Relaxed structures from a DFT study of interstitial F in a stack of amorphous HfO2 and amorphous SiO2 between TiN(001) electrodes with 1.7 more O per nm²

They can include metastable forms and reference structures, such as a clean host or a free molecule. Learned potentials proposed many of the starting structures, and made any amorphous part.

A periodic cell (FHf35N65O122Si24Ti65), relaxed in r2SCAN:
312
Lattice="10.79 0 0 0 10.79 0 -0.2897 2.055 31.5144" pbc="T T T"
N 6.379 0.28 0.049
N 10.553 1.125 0
N 1.409 3.578 0.012
N 3.052 6.08 0.014
N 0.563 7.713 0.015
N 8.857 9.4 0.041
N 2.24 10.203 0.047
N 3.924 1.925 0.062
N 8.057 2.73 0.108
N 5.547 4.407 0.056
N 9.694 5.264 0.079
Ti 1.002 5.68 0.145
N 7.183 6.867 0.074
N 4.68 8.539 0.064
Ti 4.31 10.603 0.084
Ti 5.95 2.318 0.169
Ti 5.112 6.481 0.153
Ti 2.638 8.144 0.159
Ti 6.409 0.251 2.147
N 8.468 0.677 2.106
Ti 10.539 1.091 2.083
N 1.807 1.503 2.085
Ti 3.856 1.93 2.13
N 5.971 2.327 2.132
Ti 8.094 2.741 2.123
N 10.126 3.165 2.096
Ti 1.396 3.533 2.123
N 3.47 3.99 2.111
N 7.624 4.813 2.112
Ti 9.669 5.229 2.128
N 0.975 5.653 2.112
Ti 3.06 6.024 2.135
N 5.138 6.485 2.128
Ti 7.244 6.905 2.127
N 9.281 7.318 2.097
Ti 0.514 7.759 2.142
N 2.631 8.145 2.122
N 6.803 8.973 2.096
Ti 8.87 9.399 2.114
N 0.148 9.816 2.08
Ti 2.199 10.268 2.125
N 4.304 10.64 2.121
Ti 5.562 4.409 2.162
Ti 4.739 8.571 2.159
N 10.532 1.093 4.239
Ti 5.967 2.32 4.217
N 1.394 3.575 4.234
N 5.547 4.407 4.245
N 9.694 5.238 4.233
Ti 0.99 5.659 4.199
Ti 5.124 6.487 4.216
N 7.215 6.897 4.248
N 0.565 7.739 4.233
Ti 2.637 8.152 4.238
N 4.728 8.561 4.25
Ti 6.81 8.983 4.234
N 8.873 9.391 4.224
Ti 4.303 10.637 4.249
N 6.389 11.043 4.249
Ti 8.459 0.683 4.295
Ti 1.816 1.503 4.284
N 3.879 1.921 4.259
N 8.044 2.745 4.253
Ti 10.109 3.158 4.287
Ti 3.462 3.989 4.275
Ti 7.632 4.814 4.277
N 3.056 6.067 4.253
Ti 9.286 7.309 4.269
Ti 0.153 9.816 4.255
N 2.224 10.228 4.263
N 5.959 2.326 6.349
Ti 1.365 3.583 6.348
N 3.46 4 6.346
Ti 5.551 4.413 6.322
Ti 9.692 5.244 6.326
N 5.14 6.484 6.331
Ti 0.569 7.74 6.326
N 2.653 8.152 6.348
Ti 4.745 8.557 6.336
Ti 8.886 9.381 6.333
Ti 6.389 11.026 6.349
N 8.457 0.672 6.38
Ti 10.535 1.081 6.375
N 1.804 1.509 6.385
Ti 3.88 1.924 6.416
Ti 8.023 2.752 6.393
N 10.099 3.162 6.394
N 7.621 4.819 6.372
N 0.979 5.664 6.355
Ti 3.075 6.082 6.397
Ti 7.198 6.894 6.391
N 9.289 7.311 6.38
N 6.812 8.974 6.395
N 0.158 9.807 6.381
Ti 2.225 10.222 6.415
N 4.307 10.632 6.373
Ti 8.429 0.634 8.444
Ti 1.753 1.551 8.446
Ti 5.94 2.334 8.434
Ti 10.111 3.216 8.443
Ti 3.445 4.021 8.372
N 5.527 4.411 8.373
N 9.701 5.231 8.415
Ti 0.923 5.686 8.449
Ti 5.163 6.504 8.406
N 0.577 7.738 8.435
Ti 2.662 8.148 8.424
N 4.77 8.57 8.41
N 8.894 9.38 8.414
Ti 4.371 10.566 8.389
N 3.858 1.913 8.542
N 1.353 3.616 8.456
Ti 7.606 4.773 8.452
N 3.069 6.075 8.536
N 7.229 6.89 8.545
Ti 9.343 7.3 8.467
Ti 6.842 9.029 8.547
Ti 0.126 9.753 8.466
N 6.374 11.036 8.473
N 10.532 1.09 8.555
N 8.02 2.735 8.609
N 2.267 10.221 8.706
O 2.901 8.064 10.448
O 5.839 2.471 10.475
O 7.582 4.758 10.498
O 5.194 6.447 10.535
O 9.238 7.104 10.539
O 0.198 9.886 10.484
O 8.52 11.467 10.489
O 1.671 1.9 10.599
O 3.131 4.014 10.57
O 1.016 5.8 10.572
O 7.149 8.895 10.603
Hf 3.86 2.089 10.689
O 10.089 3.035 10.688
Hf 3.264 6.104 10.694
Hf 7.185 6.781 10.732
Hf 7.78 2.756 10.929
Hf 2.159 9.786 11.047
Hf 10.595 0.992 11.096
O 3.965 10.832 11.215
Hf 1.029 3.929 11.396
Hf 10.482 7.059 12.039
Hf 7.91 10.136 12.034
O 1.383 8.17 12.401
O 6.822 1.136 12.475
O 1.315 11.084 12.503
O 10.496 5.036 12.632
O 2.634 5.502 12.632
O 9.434 1.096 12.724
O 3.888 2.147 12.74
O 9.375 8.81 12.743
O 7.974 3.474 12.848
O 7.157 6.659 12.842
O 6.113 9.508 12.935
O 5.097 4.474 13.148
Hf 4.927 11.185 13.198
O 1.414 3.126 13.425
Hf 6.847 4.838 13.818
O 4.17 7.705 13.828
Hf 2.32 7.165 13.855
Hf 3.392 3.906 13.959
Hf 8.049 1.756 14.098
O 10.469 6.975 14.191
Hf 6.127 7.913 14.179
Hf 1.828 1.06 14.303
O 3.349 10.379 14.274
O 8.219 10.408 14.402
Hf 10.62 4.754 14.629
Hf 9.813 8.99 14.759
O 5.952 11.64 14.937
O 1.776 5.489 15.043
O 0.201 10.735 15.003
O 3.511 2.094 15.088
O 9.67 2.946 15.054
O 6.766 3.24 15.181
O 6.062 6.168 15.225
O 1.727 8.392 15.386
O 8.545 5.197 15.489
O 7.996 8.128 15.475
O 4.2 4.268 15.812
O 5.515 9.093 15.778
Hf 3.528 9.226 16.105
O 8.187 1.462 16.239
O 1.265 2.035 16.217
Hf 5.103 2.299 16.265
Hf 7.128 10.324 16.26
O 3.473 7.053 16.504
Hf 10.247 1.133 16.555
O 10.315 7.916 16.696
Hf 8.2 3.508 16.783
O -0.068 5.345 16.756
Hf 1.395 6.828 16.816
Hf 5 5.743 16.863
Hf 8.627 6.728 16.907
O 9.18 10.118 16.936
O 3.123 10.896 16.959
O 6.212 3.929 17.516
O 6.074 11.603 17.522
O 9.873 2.796 17.733
O 6.72 6.794 17.7
Hf 2.23 1.603 17.982
O 4.089 2.571 18.109
O 0.502 11.086 18.118
O 1.473 8.48 18.185
O 6.988 9.367 18.155
O 8.658 4.984 18.27
Hf 10.304 9.237 18.401
O 4.134 9.007 18.515
Hf 0.057 4.32 18.601
O 1.602 5.803 18.624
O 4.464 6.247 18.758
O 9.135 7.478 18.984
O 1.485 3.131 19.073
Hf 5.739 7.963 19.061
O 7.522 2.161 19.158
Hf 5.801 3.109 19.317
Hf 7.028 11.022 19.328
Hf 2.523 9.205 19.713
O 9.001 10.359 19.915
O 2.725 11.347 19.87
Hf 2.939 5.761 20.11
Hf 8.405 5.95 20.128
O 5.326 12.039 20.143
O 0.45 9.328 20.38
O 10.148 4.799 20.55
O 7.027 4.343 20.563
O 4.569 4.514 20.628
O 6.301 6.7 20.627
O 6.3 9.413 20.603
O 3.065 7.614 20.697
Si 3.917 11.728 20.897
Si 10.009 10.058 21.181
Si 5.873 5.26 21.288
O 1.715 5.152 21.566
O 4.136 10.278 21.628
O 3.738 2.163 21.933
O 10.561 11.352 21.937
Si 0.29 4.553 21.956
O 8.406 6.253 22.046
Si 5.684 9.84 22.034
O 0.39 2.985 22.296
O 9.29 9.09 22.266
O 6.529 11.149 22.508
O 5.744 5.21 22.878
Si 0.445 1.557 23.01
O 5.642 8.748 23.204
O 10.361 5.196 23.255
O 1.976 11.897 23.331
Si 3.364 1.9 23.522
O 6.568 2.812 23.504
Si 8.924 5.907 23.524
O 0.651 8.506 23.59
Si 9.824 8.672 23.756
Si 6.23 12.057 23.845
O 3.199 9.23 24.029
Si 6.405 4.327 24.087
O 4.628 11.865 24.126
O 7.868 4.976 24.344
O 9.138 7.316 24.282
O 10.5 12.226 24.441
O 3.186 3.191 24.467
Si 4.626 8.582 24.457
Si 1.765 8.906 24.704
O 4.331 7.023 24.76
O 9.545 9.832 24.837
O 7.102 11.497 25.041
O 5.405 4.269 25.362
Si -0.215 10.934 25.447
O 1.247 10.228 25.459
O 1.955 7.667 25.73
Si 3.853 3.932 25.773
O 5.18 9.218 25.839
O 2.971 5.252 26.043
Si 3.296 6.805 26.021
Si 7.177 11.596 26.667
O 10.255 11.364 26.936
O 7.894 2.221 26.956
O 3.754 3.148 27.169
O 7.882 10.222 27.15
O 5.647 11.757 27.189
O 4.025 7.409 27.333
Si 4.937 8.745 27.404
O 8.221 4.816 27.592
O 8.68 7.506 27.614
O 1.712 12.434 27.621
O 10.197 3.02 27.836
Si 8.596 3.273 27.979
Si 0.134 12.372 28.025
O 6.329 8.483 28.143
Si 7.915 8.893 28.108
O 4.179 9.913 28.257
Si 2.827 2.549 28.373
Si 8.538 6.131 28.525
Si 5.01 11.289 28.603
O 3.936 12.398 29.207
O 2.043 3.453 29.43
O 9.798 5.643 29.445
O 8.098 2.913 29.471
O 8.672 9.292 29.475
O -0.077 11.8 29.498
F 3.245 6.054 29.558
O 7.343 6.505 29.56
O 6.237 11.057 29.585
Ti 8.15 2.766 31.289
Ti 1.605 3.557 31.285
Ti 9.884 5.264 31.259
Ti 3.201 6.061 31.343
Ti 8.951 9.341 31.285
Ti -0.138 11.834 31.339
Ti 7.293 6.839 31.365
Ti 6.5 11.055 31.442

A periodic cell (FHf35N65O122Si24Ti65), relaxed in r2SCAN:
312
Lattice="10.79 0 0 0 10.79 0 -0.2897 2.055 31.5144" pbc="T T T"
N 10.576 1.137 0.004
N 5.525 4.419 0.031
N 0.559 7.719 0.012
N 8.85 9.398 0.043
N 2.233 10.219 0.039
N 6.379 0.274 0.06
N 3.903 1.928 0.101
N 8.028 2.731 0.099
Ti 3.477 4.014 0.149
N 9.701 5.271 0.084
Ti 0.993 5.69 0.144
N 7.176 6.877 0.076
Ti 2.636 8.13 0.148
N 4.676 8.542 0.062
Ti 4.301 10.611 0.089
Ti 5.103 6.494 0.153
Ti 6.39 0.294 2.141
N 8.464 0.683 2.093
Ti 10.533 1.093 2.075
N 1.808 1.509 2.097
Ti 3.877 1.906 2.131
N 5.968 2.333 2.111
Ti 8.07 2.741 2.089
N 10.111 3.167 2.087
Ti 1.372 3.527 2.137
N 3.469 3.997 2.122
N 7.62 4.815 2.102
Ti 9.658 5.236 2.122
N 0.969 5.657 2.111
Ti 3.048 6.073 2.129
N 5.134 6.485 2.123
Ti 7.238 6.91 2.129
N 9.275 7.325 2.094
Ti 0.51 7.767 2.142
N 2.627 8.158 2.12
N 6.798 8.985 2.097
Ti 8.862 9.402 2.114
N 0.142 9.822 2.077
Ti 2.2 10.273 2.122
N 4.303 10.638 2.122
Ti 5.586 4.376 2.16
Ti 4.739 8.584 2.157
N 10.529 1.099 4.233
N 8.034 2.75 4.238
N 1.383 3.579 4.233
Ti 3.457 3.996 4.214
N 5.548 4.407 4.236
N 9.689 5.244 4.229
Ti 0.984 5.667 4.208
Ti 5.122 6.493 4.219
N 7.211 6.901 4.244
N 0.56 7.744 4.228
Ti 2.636 8.149 4.236
N 4.723 8.567 4.246
Ti 6.806 8.989 4.242
N 8.869 9.397 4.221
Ti 0.147 9.824 4.249
Ti 4.301 10.646 4.229
N 6.385 11.052 4.241
Ti 8.452 0.687 4.283
Ti 1.806 1.508 4.306
N 3.88 1.922 4.258
Ti 5.967 2.326 4.278
Ti 10.105 3.158 4.281
Ti 7.628 4.815 4.264
N 3.051 6.076 4.252
Ti 9.278 7.32 4.263
N 2.22 10.233 4.264
Ti 1.36 3.593 6.338
N 3.455 4.004 6.33
Ti 5.546 4.419 6.311
Ti 9.687 5.249 6.322
N 0.973 5.669 6.35
N 5.136 6.49 6.327
Ti 0.567 7.748 6.322
N 2.649 8.156 6.343
Ti 4.739 8.562 6.332
Ti 8.881 9.385 6.328
Ti 6.386 11.034 6.337
N 8.452 0.677 6.377
Ti 10.529 1.084 6.375
N 1.799 1.513 6.388
Ti 3.87 1.935 6.416
N 5.954 2.331 6.361
Ti 8.024 2.764 6.385
N 10.094 3.166 6.389
N 7.617 4.823 6.367
Ti 3.071 6.077 6.399
Ti 7.198 6.892 6.383
N 9.285 7.316 6.378
N 6.808 8.977 6.391
N 0.153 9.813 6.377
Ti 2.221 10.221 6.401
N 4.304 10.637 6.376
Ti 8.431 0.636 8.442
Ti 1.746 1.564 8.438
Ti 5.935 2.341 8.417
Ti 10.102 3.218 8.439
N 1.35 3.62 8.449
Ti 3.439 4.028 8.382
N 5.519 4.416 8.367
N 9.694 5.236 8.411
Ti 0.922 5.689 8.438
Ti 5.157 6.494 8.397
N 0.573 7.743 8.433
Ti 2.663 8.152 8.42
N 4.764 8.576 8.406
N 8.892 9.384 8.411
Ti 4.367 10.567 8.392
N 3.854 1.916 8.54
Ti 7.61 4.785 8.453
N 3.065 6.082 8.529
N 7.224 6.893 8.54
Ti 9.341 7.306 8.465
Ti 6.836 9.035 8.529
Ti 0.119 9.755 8.462
N 6.368 11.038 8.469
N 10.526 1.095 8.555
N 8.017 2.739 8.604
N 2.266 10.225 8.701
O 2.899 8.07 10.445
O 5.835 2.473 10.467
O 7.577 4.763 10.495
O 5.19 6.45 10.529
O 9.233 7.107 10.534
O 0.195 9.891 10.48
O 8.513 11.472 10.486
O 1.668 1.904 10.594
O 3.127 4.019 10.567
O 1.012 5.803 10.567
O 7.147 8.899 10.602
Hf 3.856 2.094 10.687
O 10.086 3.04 10.682
Hf 3.259 6.109 10.685
Hf 7.178 6.791 10.727
Hf 7.772 2.761 10.923
Hf 2.156 9.793 11.042
Hf 10.591 0.996 11.09
O 3.963 10.836 11.214
Hf 1.025 3.935 11.391
Hf 10.482 7.063 12.03
Hf 7.906 10.136 12.03
O 1.38 8.181 12.392
O 6.817 1.137 12.474
O 1.313 11.093 12.5
O 10.49 5.04 12.625
O 2.636 5.51 12.625
O 9.433 1.093 12.721
O 3.875 2.15 12.739
O 9.371 8.807 12.74
O 7.973 3.473 12.842
O 7.154 6.663 12.838
O 6.108 9.51 12.935
O 5.096 4.475 13.152
Hf 4.926 11.191 13.196
O 1.403 3.143 13.434
Hf 6.849 4.84 13.811
Hf 2.312 7.171 13.845
O 4.164 7.716 13.851
Hf 3.39 3.915 13.965
Hf 8.051 1.754 14.092
O 10.495 6.978 14.183
Hf 6.129 7.915 14.18
Hf 1.83 1.061 14.3
O 3.347 10.381 14.27
O 8.219 10.406 14.402
Hf 10.64 4.743 14.618
Hf 9.815 8.987 14.753
O 5.951 11.639 14.939
O 9.675 2.946 15.048
O 1.796 5.487 15.036
O 0.203 10.731 15.001
O 3.514 2.098 15.089
O 6.773 3.242 15.175
O 6.066 6.167 15.223
O 1.734 8.386 15.389
O 8.556 5.201 15.479
O 8.004 8.122 15.468
O 4.209 4.266 15.818
O 5.527 9.094 15.781
Hf 3.536 9.219 16.091
O 8.194 1.463 16.231
O 1.269 2.024 16.22
Hf 5.11 2.3 16.266
Hf 7.133 10.329 16.266
O 3.483 7.053 16.518
Hf 10.251 1.125 16.558
O -0.049 5.329 16.746
O 10.321 7.909 16.695
Hf 8.215 3.515 16.763
Hf 1.405 6.821 16.816
Hf 5.008 5.741 16.867
Hf 8.63 6.727 16.903
O 9.181 10.113 16.942
O 3.134 10.882 16.958
O 6.227 3.915 17.518
O 6.091 11.612 17.531
O 9.873 2.789 17.729
O 6.726 6.79 17.698
Hf 2.24 1.587 17.983
O 4.095 2.562 18.109
O 0.506 11.076 18.118
O 1.476 8.466 18.192
O 6.988 9.362 18.16
O 8.67 4.982 18.261
Hf 10.309 9.228 18.404
O 4.14 9 18.533
Hf 0.066 4.309 18.595
O 1.612 5.791 18.622
O 4.475 6.236 18.763
O 9.137 7.474 18.983
O 1.49 3.116 19.071
Hf 5.745 7.956 19.067
O 7.534 2.139 19.197
Hf 5.816 3.09 19.318
Hf 7.033 11.008 19.344
Hf 2.527 9.187 19.721
O 9.006 10.345 19.925
O 2.726 11.33 19.874
Hf 2.949 5.743 20.11
Hf 8.414 5.941 20.125
O 5.325 12.022 20.145
O 0.454 9.314 20.386
O 10.157 4.791 20.546
O 7.038 4.336 20.558
O 4.581 4.498 20.627
O 6.31 6.691 20.628
O 6.304 9.399 20.619
O 3.068 7.594 20.704
Si 3.918 11.713 20.899
Si 10.017 10.046 21.188
Si 5.883 5.249 21.284
O 1.724 5.137 21.566
O 4.136 10.266 21.639
O 3.736 2.152 21.93
O 10.577 11.34 21.939
Si 0.296 4.545 21.954
O 8.417 6.248 22.043
Si 5.684 9.829 22.048
O 0.383 2.978 22.301
O 9.299 9.083 22.279
O 6.528 11.14 22.519
O 5.753 5.206 22.875
Si 0.446 1.55 23.016
O 5.644 8.745 23.228
O 10.373 5.197 23.253
O 1.978 11.902 23.345
Si 3.367 1.906 23.52
O 6.572 2.805 23.503
Si 8.932 5.901 23.522
O 0.653 8.483 23.613
Si 9.826 8.662 23.77
Si 6.23 12.053 23.851
O 3.197 9.21 24.034
Si 6.415 4.322 24.083
O 4.626 11.868 24.132
O 7.88 4.964 24.339
O 9.133 7.306 24.288
O 3.198 3.212 24.447
O 10.497 12.214 24.444
Si 4.623 8.574 24.476
Si 1.767 8.894 24.722
O 4.345 7.014 24.797
O 9.548 9.821 24.852
O 7.098 11.495 25.051
O 5.417 4.272 25.358
O 1.251 10.221 25.467
Si -0.213 10.928 25.456
Si 3.868 3.927 25.766
O 1.97 7.665 25.761
O 5.15 9.208 25.869
O 2.986 5.243 26.076
Si 3.307 6.797 26.052
Si 7.17 11.594 26.678
O 10.264 11.364 26.944
O 7.878 2.222 26.972
O 3.766 3.109 27.136
O 7.883 10.221 27.155
O 5.636 11.734 27.192
O 4.013 7.387 27.393
Si 4.931 8.735 27.436
O 8.218 4.82 27.611
O 8.691 7.511 27.606
O 1.709 12.457 27.652
O 10.192 3.029 27.82
Si 8.589 3.276 27.989
Si 0.128 12.384 28.029
O 6.334 8.48 28.149
Si 7.921 8.891 28.112
O 4.176 9.9 28.293
Si 2.854 2.562 28.369
Si 8.546 6.141 28.529
Si 5.005 11.287 28.614
O 3.927 12.39 29.215
O 2.107 3.533 29.406
O 9.812 5.652 29.444
O 8.145 2.889 29.489
F 5.493 4.321 29.545
O 8.678 9.298 29.477
O -0.087 11.819 29.503
O 7.379 6.562 29.574
O 6.241 11.064 29.588
Ti 1.596 3.573 31.24
Ti 8.135 2.752 31.3
Ti 5.64 4.366 31.333
Ti 9.904 5.275 31.259
Ti 8.953 9.357 31.287
Ti -0.126 11.846 31.346
Ti 7.275 6.85 31.373
Ti 6.5 11.047 31.438
N 1.124 5.636 31.506
N 2.761 8.131 31.495

A periodic cell (FHf35N65O122Si24Ti65), relaxed in r2SCAN:
312
Lattice="10.79 0 0 0 10.79 0 -0.2897 2.055 31.5144" pbc="T T T"
N 10.561 1.123 -0.001
N 1.42 3.577 0.005
N 5.531 4.418 0.025
N 3.069 6.082 0.026
N 0.558 7.735 0.035
N 8.856 9.416 0.043
N 2.237 10.229 0.04
N 6.377 0.29 0.053
N 3.924 1.941 0.054
N 8.043 2.735 0.112
N 9.703 5.275 0.065
N 7.175 6.876 0.074
N 4.682 8.547 0.064
Ti 4.304 10.628 0.085
Ti 5.954 2.328 0.172
Ti 3.478 4.019 0.151
Ti 5.129 6.494 0.156
Ti 2.643 8.137 0.152
N 8.47 0.686 2.106
Ti 10.546 1.103 2.091
N 1.805 1.518 2.092
Ti 3.846 1.902 2.137
N 5.97 2.338 2.133
Ti 8.102 2.751 2.118
N 10.122 3.175 2.081
Ti 1.368 3.571 2.117
N 3.469 4.001 2.124
N 7.633 4.826 2.106
Ti 9.698 5.248 2.107
N 0.974 5.663 2.096
Ti 3.004 6.072 2.136
N 5.131 6.494 2.123
Ti 7.252 6.918 2.125
N 9.28 7.328 2.085
Ti 0.522 7.74 2.128
N 2.627 8.162 2.122
N 6.806 8.982 2.098
Ti 8.876 9.41 2.113
N 0.148 9.819 2.08
Ti 2.196 10.262 2.117
N 4.303 10.643 2.124
Ti 6.41 0.262 2.151
Ti 5.584 4.423 2.166
Ti 4.736 8.584 2.158
N 10.532 1.102 4.237
Ti 5.966 2.334 4.221
N 8.043 2.755 4.249
N 1.389 3.588 4.229
Ti 3.458 4.005 4.212
N 5.553 4.417 4.246
N 9.698 5.249 4.223
Ti 5.134 6.495 4.225
N 7.215 6.905 4.245
N 0.565 7.743 4.226
Ti 2.635 8.152 4.217
N 4.729 8.57 4.249
Ti 6.811 8.988 4.231
N 8.873 9.4 4.222
Ti 4.298 10.65 4.245
N 6.388 11.053 4.248
Ti 8.46 0.688 4.292
Ti 1.814 1.511 4.301
N 3.879 1.928 4.26
Ti 10.11 3.168 4.266
Ti 7.634 4.827 4.271
Ti 0.979 5.67 4.269
N 3.051 6.08 4.251
Ti 9.285 7.32 4.255
Ti 0.155 9.827 4.261
N 2.224 10.239 4.261
N 5.959 2.336 6.347
Ti 1.364 3.593 6.348
N 3.458 4.01 6.33
Ti 5.549 4.422 6.316
Ti 9.687 5.25 6.316
N 5.14 6.494 6.33
Ti 0.566 7.751 6.324
N 2.652 8.16 6.346
Ti 4.744 8.566 6.33
Ti 8.883 9.393 6.33
Ti 6.388 11.034 6.345
N 8.455 0.68 6.378
Ti 10.53 1.091 6.363
N 1.803 1.517 6.385
Ti 3.88 1.945 6.417
Ti 8.023 2.762 6.396
N 10.098 3.17 6.394
N 7.619 4.828 6.365
N 0.978 5.674 6.366
Ti 3.078 6.086 6.396
Ti 7.202 6.902 6.395
N 9.29 7.32 6.378
N 6.81 8.982 6.391
N 0.157 9.818 6.381
Ti 2.227 10.226 6.414
N 4.307 10.642 6.372
Ti 8.429 0.645 8.442
Ti 1.75 1.568 8.438
Ti 5.933 2.347 8.429
Ti 3.45 4.027 8.383
N 5.522 4.42 8.368
Ti 7.618 4.784 8.448
N 9.695 5.237 8.41
Ti 0.917 5.694 8.429
Ti 5.167 6.504 8.4
N 0.577 7.749 8.435
Ti 2.668 8.162 8.428
N 4.767 8.58 8.403
N 8.893 9.386 8.41
Ti 4.368 10.577 8.387
N 10.529 1.103 8.548
N 3.857 1.921 8.539
Ti 10.105 3.219 8.45
N 1.352 3.623 8.454
N 3.069 6.086 8.531
N 7.23 6.9 8.545
Ti 9.331 7.316 8.471
Ti 6.841 9.037 8.544
Ti 0.13 9.752 8.46
N 6.373 11.045 8.469
N 8.019 2.742 8.607
N 2.267 10.229 8.705
O 2.906 8.075 10.447
O 8.518 0.683 10.489
O 5.836 2.479 10.475
O 7.581 4.765 10.498
O 5.193 6.453 10.531
O 9.237 7.112 10.533
O 0.197 9.898 10.479
O 1.669 1.911 10.598
O 3.133 4.022 10.566
O 1.014 5.809 10.565
O 7.146 8.903 10.602
Hf 3.857 2.096 10.69
O 10.088 3.044 10.681
Hf 3.263 6.112 10.685
Hf 7.182 6.788 10.729
Hf 7.776 2.764 10.922
Hf 2.158 9.796 11.044
Hf 10.593 1 11.095
O 3.965 10.839 11.216
Hf 1.03 3.941 11.389
Hf 10.486 7.063 12.028
Hf 7.908 10.138 12.033
O 1.382 8.185 12.39
O 6.817 1.136 12.475
O 1.314 11.096 12.502
O 10.49 5.04 12.622
O 2.631 5.509 12.622
O 9.435 1.093 12.725
O 3.872 2.152 12.742
O 9.372 8.806 12.739
O 7.973 3.472 12.843
O 7.156 6.663 12.839
O 6.107 9.509 12.935
O 5.094 4.479 13.153
Hf 4.926 11.19 13.197
O 1.398 3.149 13.443
Hf 6.85 4.84 13.811
Hf 2.31 7.171 13.844
O 4.164 7.712 13.851
Hf 3.389 3.917 13.969
Hf 8.049 1.753 14.094
O 10.507 6.979 14.181
Hf 6.128 7.914 14.18
Hf 1.831 1.059 14.305
O 3.348 10.38 14.272
O 8.218 10.404 14.402
Hf 10.649 4.734 14.614
Hf 9.816 8.984 14.753
O 5.95 11.639 14.94
O 9.675 2.943 15.049
O 1.804 5.485 15.034
O 0.204 10.726 15.003
O 3.513 2.098 15.091
O 6.773 3.241 15.174
O 6.067 6.165 15.225
O 1.737 8.385 15.391
O 8.558 5.2 15.475
O 8.004 8.12 15.467
O 4.21 4.264 15.82
O 5.527 9.093 15.782
Hf 3.537 9.216 16.096
O 8.193 1.461 16.232
O 1.267 2.022 16.221
Hf 5.11 2.298 16.268
Hf 7.132 10.328 16.268
O 3.484 7.05 16.521
Hf 10.249 1.121 16.559
O -0.044 5.322 16.741
O 10.321 7.905 16.693
Hf 8.218 3.516 16.759
Hf 1.406 6.817 16.815
Hf 5.008 5.738 16.868
Hf 8.627 6.726 16.901
O 9.179 10.109 16.942
O 3.134 10.883 16.957
O 6.23 3.908 17.519
O 6.091 11.611 17.534
O 9.871 2.785 17.73
O 6.725 6.786 17.701
Hf 2.239 1.585 17.984
O 4.094 2.559 18.109
O 0.504 11.072 18.118
O 1.476 8.464 18.19
O 6.984 9.357 18.16
O 8.67 4.98 18.257
Hf 10.309 9.223 18.403
O 4.136 8.997 18.532
Hf 0.064 4.307 18.592
O 1.608 5.791 18.623
O 4.472 6.23 18.764
O 9.137 7.47 18.981
O 1.49 3.117 19.07
Hf 5.74 7.951 19.068
O 7.533 2.129 19.211
Hf 5.816 3.082 19.318
Hf 7.029 11.001 19.348
Hf 2.524 9.181 19.725
O 9.002 10.335 19.924
O 2.719 11.327 19.873
Hf 2.945 5.733 20.11
Hf 8.41 5.938 20.122
O 5.318 12.016 20.146
O 0.451 9.306 20.384
O 10.153 4.789 20.543
O 7.035 4.332 20.556
O 4.578 4.49 20.626
O 6.305 6.687 20.629
O 6.295 9.391 20.621
O 3.067 7.585 20.703
Si 3.911 11.708 20.899
Si 10.012 10.035 21.187
Si 5.88 5.244 21.283
O 1.719 5.125 21.567
O 4.125 10.258 21.635
O 3.73 2.145 21.933
O 10.572 11.327 21.94
Si 0.288 4.539 21.952
O 8.411 6.239 22.041
Si 5.672 9.82 22.048
O 0.365 2.969 22.294
O 9.293 9.07 22.275
O 6.515 11.133 22.517
O 5.747 5.199 22.873
Si 0.434 1.545 23.013
O 5.631 8.738 23.23
O 10.367 5.19 23.252
O 1.967 11.9 23.346
Si 3.358 1.898 23.522
O 6.559 2.797 23.506
Si 8.925 5.892 23.521
O 0.645 8.474 23.614
Si 9.818 8.652 23.768
Si 6.219 12.044 23.851
O 3.187 9.206 24.036
Si 6.407 4.315 24.082
O 4.615 11.859 24.135
O 7.873 4.953 24.337
O 9.124 7.297 24.288
O 10.483 12.21 24.44
O 3.188 3.202 24.453
Si 4.611 8.566 24.479
Si 1.757 8.89 24.724
O 4.329 7.008 24.8
O 9.536 9.814 24.845
O 7.089 11.482 25.047
O 5.407 4.269 25.359
Si -0.226 10.921 25.45
O 1.239 10.221 25.46
Si 3.856 3.926 25.764
O 1.96 7.665 25.765
O 5.139 9.199 25.873
O 2.972 5.238 26.075
Si 3.291 6.794 26.058
Si 7.163 11.577 26.674
O 10.246 11.357 26.937
O 7.873 2.205 26.968
O 3.767 3.12 27.149
O 7.872 10.202 27.149
O 5.629 11.727 27.19
O 4.013 7.371 27.396
Si 4.921 8.725 27.44
O 8.197 4.807 27.585
O 8.674 7.492 27.628
O 1.699 12.446 27.632
O 10.179 3.015 27.83
Si 8.578 3.268 27.98
Si 0.119 12.369 28.021
Si 7.912 8.88 28.117
O 6.322 8.471 28.158
O 4.169 9.894 28.296
Si 2.833 2.55 28.36
Si 8.529 6.113 28.532
Si 5.001 11.278 28.613
O 3.927 12.396 29.206
O 2.093 3.52 29.396
O 8.086 2.911 29.475
O 9.757 5.573 29.462
F 0.788 7.811 29.523
O 8.65 9.303 29.484
O -0.087 11.807 29.498
O 7.33 6.497 29.561
O 6.237 11.067 29.588
Ti 8.142 2.763 31.291
Ti 1.615 3.573 31.251
Ti 9.883 5.26 31.279
Ti 0.704 7.762 31.303
Ti 8.951 9.356 31.288
Ti -0.137 11.866 31.333
Ti 7.278 6.844 31.361
Ti 6.494 11.065 31.445
